{"formula": "hexagonal gallium(III) nitride", "case": "F atom occupying a N lattice site paired with a Zn atom occupying a Ga lattice site, charge 0, spin 1/2, about C1 symmetry, nucleus: N with 4 Ga at 1.93 to 1.95 Å, 1.95 Å from the atom with the most spin", "xc": "PBEsol on HSE06 geometries", "remark": "this charge is never the stable one", "isotropic ¹⁴N hyperfine coupling a [MHz]": 32.2, "axial ¹⁴N hyperfine coupling b (A∥ = a + 2b) [MHz]": 2.91, "quadrupole coupling eQVzz/h of ¹⁴N [MHz]": 0.21, "net spin on the atom (in its Voronoi cell) [electrons]": 0.070}
{"formula": "wurtzite aluminum nitride", "sg": "P6₃mc", "case": "Ge atom occupying an Al lattice site paired with a Li atom occupying an Al lattice site, charge 0, spin 1/2, about Cs symmetry, nucleus: N with 3 Al at 1.89 Å and 1 Li at 2.33 Å, with the most spin", "xc": "HSE06", "isotropic ¹⁴N hyperfine coupling a [MHz]": 21.5, "axial ¹⁴N hyperfine coupling b (A∥ = a + 2b) [MHz]": 35.0, "quadrupole coupling eQVzz/h of ¹⁴N [MHz]": 5.47, "field-gradient asymmetry η": 0.00, "net spin on the atom (in its Voronoi cell) [electrons]": 0.748, "net s spin on the atom (in its PAW sphere) [electrons]": 0.017}
{"formula": "c-boron nitride", "case": "Si atom occupying a B lattice site paired with a Si atom occupying a B lattice site, charge +1, spin 1/2, about C2v symmetry, nucleus: N with 4 B at 1.57 to 1.58 Å, 2.93 Å from the atom with the most spin", "xc": "PBEsol on HSE06 geometries", "isotropic ¹⁴N hyperfine coupling a [MHz]": 8.45, "axial ¹⁴N hyperfine coupling b (A∥ = a + 2b) [MHz]": 0.66, "quadrupole coupling eQVzz/h of ¹⁴N [MHz]": 0.41, "net spin on the atom (in its Voronoi cell) [electrons]": 0.017}